First-principles data

LaInS2 (space group R-3m) by PBE -> mass density 4.51 g/cc, energy above the convex hull of competing phases 71 meV/atom, E_coh 4.61 eV atom⁻¹
ZrGeTe3 (space group R3m) by r2SCAN+rVV10 -> mass density 6.16 g/cc, energy above the convex hull of competing phases 29 meV/atom, E_coh 4.16 eV atom⁻¹, Fermi-level density of states 0.26 per eV per atom
K2LiAlCl6 (space group P-3m1) by r2SCAN+rVV10 -> mass density 2.30 g/cc, energy above the convex hull of competing phases 16 meV/atom, E_coh 3.63 eV atom⁻¹
Sr3Y2Pd5 (space group P4/mmm) by r2SCAN -> mass density 6.77 g/cc, energy above the convex hull of competing phases 47 meV/atom, E_coh 4.10 eV atom⁻¹, Fermi-level density of states 0.45 per eV per atom
ordered Sn0.5Ge0.5S (space group P21/m) by vdW-DF3-opt2 -> mass density 4.68 g/cc, energy above the convex hull of competing phases 14 meV/atom
TaWB2 (space group Amm2) by r2SCAN -> mass density 14.92 g/cc, energy above the convex hull of competing phases -7 meV/atom, E_coh 7.69 eV atom⁻¹, Fermi-level density of states 0.33 per eV per atom
LiAlSe2 (space group Pna21) by r2SCAN -> mass density 3.42 g/cc, energy above the convex hull of competing phases -101 meV/atom, E_coh 3.82 eV atom⁻¹
RbCuCl2 (space group I4/mcm) by r2SCAN+rVV10 -> mass density 3.32 g/cc, E_coh 3.35 eV atom⁻¹
SrSnN2 (space group R-3m) by r2SCAN -> mass density 6.74 g/cc, energy above the convex hull of competing phases 81 meV/atom, E_coh 4.07 eV atom⁻¹
YPtSb (space group Pnma) by r2SCAN -> mass density 10.24 g/cc, E_coh 5.31 eV atom⁻¹, Fermi-level density of states 0.246 per eV per atom
LiBiO3 (space group R-3) by r2SCAN -> mass density 7.05 g/cc, energy above the convex hull of competing phases 47 meV/atom, E_coh 3.77 eV atom⁻¹
KBiF4 (space group P4/mmm) by r2SCAN -> mass density 5.48 g/cc, energy above the convex hull of competing phases 23 meV/atom, E_coh 3.86 eV atom⁻¹
UO3 (space group Pm-3m) by r2SCAN -> mass density 6.69 g/cc, E_coh 6.72 eV atom⁻¹ [expt.: density 6.7 g/cm³ (δ, cubic)]
SrCu2P2 (space group I4/mmm) by r2SCAN -> mass density 5.53 g/cc, E_coh 3.92 eV atom⁻¹, Fermi-level density of states 0.209 per eV per atom
Zn2GeSe4 (space group I-42m) by r2SCAN+rVV10 -> mass density 5.14 g/cc, energy above the convex hull of competing phases 4 meV/atom, E_coh 3.20 eV atom⁻¹
ErScIr2Ga4 (space group Amm2) by r2SCAN -> mass density 10.52 g/cc, energy above the convex hull of competing phases 38 meV/atom, Fermi-level density of states 0.55 per eV per atom
TiPt3 (space group P63/mmc) by r2SCAN -> mass density 17.44 g/cc, energy above the convex hull of competing phases 14 meV/atom, E_coh 6.34 eV atom⁻¹, Fermi-level density of states 0.24 per eV per atom
SmOsSi3 (space group I4mm) by r2SCAN -> mass density 8.02 g/cc, energy above the convex hull of competing phases 21 meV/atom, Fermi-level density of states 0.34 per eV per atom
Ba2GeS4 (space group P21/m) by r2SCAN+rVV10 -> mass density 4.13 g/cc, energy above the convex hull of competing phases -32 meV/atom, E_coh 4.71 eV atom⁻¹ [expt.: Ba2GeS4 (orthorhombic, Pnma): density 4.185 g/cm³ (calculated from X-ray cell)]
Ba2PdAu (space group P21/m) by r2SCAN -> mass density 7.43 g/cc, energy above the convex hull of competing phases -6 meV/atom, E_coh 3.58 eV atom⁻¹, Fermi-level density of states 0.60 per eV per atom
Ba3CaTb8Pd4O20 (space group Pnc2) by r2SCAN -> mass density 8.20 g/cc, energy above the convex hull of competing phases 31 meV/atom
RbGeI3 (space group Pna21) by r2SCAN+rVV10 -> mass density 4.40 g/cc, energy above the convex hull of competing phases 9 meV/atom, E_coh 2.73 eV atom⁻¹
Ru2IrP2 (space group P-3m1) by r2SCAN -> mass density 10.96 g/cc, energy above the convex hull of competing phases -17 meV/atom, E_coh 5.87 eV atom⁻¹, Fermi-level density of states 0.24 per eV per atom
NiAs-type NiSb by PBE -> mass density 8.49 g/cc, E_coh 3.98 eV atom⁻¹, Fermi-level density of states 0.55 per eV per atom [expt.: density 8.74 g/cm³ (breithauptite, X-ray density)]
AuOF (space group R-3) by r2SCAN+D4 -> mass density 8.68 g/cc, energy above the convex hull of competing phases -33 meV/atom
LiGe2N3 (space group C2/m) by r2SCAN -> mass density 5.97 g/cc, energy above the convex hull of competing phases 336 meV/atom, E_coh 4.07 eV atom⁻¹
NaLiCO3 (space group C2/m) by r2SCAN -> mass density 2.61 g/cc, energy above the convex hull of competing phases 24 meV/atom, E_coh 5.05 eV atom⁻¹
Sc6Cu16Al7 (space group Fm-3m) by r2SCAN -> mass density 5.82 g/cc, energy above the convex hull of competing phases -14 meV/atom, E_coh 4.25 eV atom⁻¹, Fermi-level density of states 0.39 per eV per atom
L12 ScAl3 (space group Pm-3m) by r2SCAN+rVV10 -> mass density 3.08 g/cc, energy above the convex hull of competing phases -85 meV/atom, E_coh 4.35 eV atom⁻¹, Fermi-level density of states 0.30 per eV per atom [expt.: density 3.032 g/cm³ (X-ray density)]
α-SnSe (space group Pnma) by r2SCAN+rVV10 -> mass density 6.04 g/cc, energy above the convex hull of competing phases -92 meV/atom, E_coh 3.56 eV atom⁻¹ [expt.: density 6.18 g/cm³ (theoretical (fully dense) density), cohesive energy 619 kJ/mol (heats of formation)]
Na2SrCl4 (space group Pbam) by r2SCAN+rVV10 -> mass density 2.51 g/cc, E_coh 3.77 eV atom⁻¹
Li2MgTi2N4 (space group R3m) by r2SCAN -> mass density 3.60 g/cc, energy above the convex hull of competing phases 158 meV/atom, E_coh 4.94 eV atom⁻¹